DFT results

## Ba₃SrAu₂O (C2/m)
TASK results
calculated electronic band gap: 0.00 eV

## NaSrHfNbO₆ (F4̄3m)
HSE06@PBE results
calculated electronic band gap: 4.42 eV

## BiN₂F₅ (Immm), biaxial ε∥ = +1.5%, (100) plane
evGW0@r2SCAN results
calculated electronic band gap: 7.28 eV

## ordered Ga₀.₈₇₅Al₀.₁₂₅S (P3m1), ε_biax = +2% in the (0001) plane, all other strains zero
r2SCAN0 results
calculated electronic band gap: 3.05 eV